transition-state theory on r²SCAN-D4//PBE0-D3(BJ) gives the gas-phase reaction Sb(NEt2)3 + NH3 → Sb(NH2)(NEt2)2 + HNEt2 (remark: not checked against measurements; the barrier from the reactants' complex may be much higher) a log10(k′/s⁻¹), with k′ the pseudo-first-order rate constant at 100 Pa co-reactant and 200 °C of -5.3, a log10(k′/s⁻¹), with k′ the pseudo-first-order rate constant at 100 Pa co-reactant and 300 °C of -4.0 and a log10(k′/s⁻¹), with k′ the pseudo-first-order rate constant at 100 Pa co-reactant and 400 °C of -3.1.
transition-state theory on ωB97M-V//PBE0-D3(BJ) gives the gas-phase reaction La(dmap)3 + H2O → La(OH)(dmap)2 + Hdmap (dmap: 1-dimethylamino-2-propoxo) (remark: not checked against measurements; the saddle lies below the separated products; the reactants first form a complex; the barrier from the reactants' complex may be much higher) a log10(k′/s⁻¹), with k′ the pseudo-first-order rate constant at 100 Pa co-reactant and 200 °C of 4.5, a log10(k′/s⁻¹), with k′ the pseudo-first-order rate constant at 100 Pa co-reactant and 300 °C of 5.4 and a log10(k′/s⁻¹), with k′ the pseudo-first-order rate constant at 100 Pa co-reactant and 400 °C of 6.1.
transition-state theory on r²SCAN-D4//PBE0-D3(BJ) gives the gas-phase reaction TaBr5 + SiH4 → TaHBr4 + SiH3Br (remark: not checked against measurements) a log10(k′/s⁻¹), with k′ the pseudo-first-order rate constant at 100 Pa co-reactant and 200 °C of -5.1, a log10(k′/s⁻¹), with k′ the pseudo-first-order rate constant at 100 Pa co-reactant and 300 °C of -3.7 and a log10(k′/s⁻¹), with k′ the pseudo-first-order rate constant at 100 Pa co-reactant and 400 °C of -2.7.
transition-state theory on CCSD(T)//PBE0-D3(BJ) predicts that the gas-phase reaction SiBr4 + H2O → SiBr3(OH) + HBr (remark: not checked against measurements; the barrier from the reactants' complex may be much higher) has a log10(k′/s⁻¹), with k′ the pseudo-first-order rate constant at 100 Pa co-reactant and 200 °C of -6.7, a log10(k′/s⁻¹), with k′ the pseudo-first-order rate constant at 100 Pa co-reactant and 300 °C of -5.0 and a log10(k′/s⁻¹), with k′ the pseudo-first-order rate constant at 100 Pa co-reactant and 400 °C of -3.8.
transition-state theory on PBE0-D3(BJ) gives the gas-phase reaction Sn(NMe2)4 + H2S → Sn(NMe2)3(SH) + HNMe2 (remark: not checked against measurements; the reactants first form a complex; the barrier from the reactants' complex may be much higher) a log10(k′/s⁻¹), with k′ the pseudo-first-order rate constant at 100 Pa co-reactant and 200 °C of 5.1, a log10(k′/s⁻¹), with k′ the pseudo-first-order rate constant at 100 Pa co-reactant and 300 °C of 4.8 and a log10(k′/s⁻¹), with k′ the pseudo-first-order rate constant at 100 Pa co-reactant and 400 °C of 4.6.
transition-state theory on ωB97M-V//PBE0-D3(BJ) predicts that the gas-phase reaction SiMe3(NMe2) + H2O → SiMe3(OH) + HNMe2 (remark: not checked against measurements; the barrier from the reactants' complex may be much higher) has a log10(k′/s⁻¹), with k′ the pseudo-first-order rate constant at 100 Pa co-reactant and 200 °C of -7.2, a log10(k′/s⁻¹), with k′ the pseudo-first-order rate constant at 100 Pa co-reactant and 300 °C of -5.6 and a log10(k′/s⁻¹), with k′ the pseudo-first-order rate constant at 100 Pa co-reactant and 400 °C of -4.5.
transition-state theory on PBE0-D3(BJ) predicts that the gas-phase reaction CrO2Cl2 + NH3 → CrO2Cl(NH2) + HCl (remark: not checked against measurements; the barrier from the reactants' complex may be much higher) has a log10(k′/s⁻¹), with k′ the pseudo-first-order rate constant at 100 Pa co-reactant and 200 °C of -4.7, a log10(k′/s⁻¹), with k′ the pseudo-first-order rate constant at 100 Pa co-reactant and 300 °C of -3.3 and a log10(k′/s⁻¹), with k′ the pseudo-first-order rate constant at 100 Pa co-reactant and 400 °C of -2.4.
transition-state theory on PBE0-D3(BJ) gives the gas-phase reaction Te(iPr)2 + HF → Te(iPr)F + C3H8 (remark: not checked against measurements; the barrier from the reactants' complex may be much higher) a log10(k′/s⁻¹), with k′ the pseudo-first-order rate constant at 100 Pa co-reactant and 200 °C of -18.9, a log10(k′/s⁻¹), with k′ the pseudo-first-order rate constant at 100 Pa co-reactant and 300 °C of -15.0 and a log10(k′/s⁻¹), with k′ the pseudo-first-order rate constant at 100 Pa co-reactant and 400 °C of -12.2.
transition-state theory on ωB97M-V//PBE0-D3(BJ) gives the gas-phase reaction SiMe3(OEt) + H2O → SiMe2(OH)(OEt) + CH4 (remark: not checked against measurements; the barrier from the reactants' complex may be much higher) a log10(k′/s⁻¹), with k′ the pseudo-first-order rate constant at 100 Pa co-reactant and 200 °C of -17.9, a log10(k′/s⁻¹), with k′ the pseudo-first-order rate constant at 100 Pa co-reactant and 300 °C of -14.4 and a log10(k′/s⁻¹), with k′ the pseudo-first-order rate constant at 100 Pa co-reactant and 400 °C of -12.0.
transition-state theory on ωB97M(2)//PBE0-D3(BJ) predicts that the gas-phase reaction Co(Me-amd)3 + H2O → Co(OH)(Me-amd)2 + HMe-amd (Me-amd: N,N'-dimethylacetamidinato) (remark: not checked against measurements; the saddle lies below the separated products; far from the other functionals; the products need a change of spin; the barrier from the reactants' complex may be much higher) has a log10(k′/s⁻¹), with k′ the pseudo-first-order rate constant at 100 Pa co-reactant and 200 °C of -3.7, a log10(k′/s⁻¹), with k′ the pseudo-first-order rate constant at 100 Pa co-reactant and 300 °C of -2.7 and a log10(k′/s⁻¹), with k′ the pseudo-first-order rate constant at 100 Pa co-reactant and 400 °C of -1.9.
transition-state theory on PBE0-D3(BJ) gives the gas-phase reaction MgCp2 + NH3 → MgCp(NH2) + CpH (remark: not checked against measurements; the saddle lies below the separated products; the barrier from the reactants' complex may be much higher) a log10(k′/s⁻¹), with k′ the pseudo-first-order rate constant at 100 Pa co-reactant and 200 °C of -5.1, a log10(k′/s⁻¹), with k′ the pseudo-first-order rate constant at 100 Pa co-reactant and 300 °C of -3.6 and a log10(k′/s⁻¹), with k′ the pseudo-first-order rate constant at 100 Pa co-reactant and 400 °C of -2.5.
transition-state theory on r²SCAN-D4//PBE0-D3(BJ) predicts that the gas-phase reaction Ga(NEt2)3 + H2O → Ga(NEt2)2(OH) + HNEt2 (remark: not checked against measurements; the saddle lies below the separated products; the reactants first form a complex; the barrier from the reactants' complex may be much higher) has a log10(k′/s⁻¹), with k′ the pseudo-first-order rate constant at 100 Pa co-reactant and 200 °C of 5.4, a log10(k′/s⁻¹), with k′ the pseudo-first-order rate constant at 100 Pa co-reactant and 300 °C of 4.8 and a log10(k′/s⁻¹), with k′ the pseudo-first-order rate constant at 100 Pa co-reactant and 400 °C of 4.4.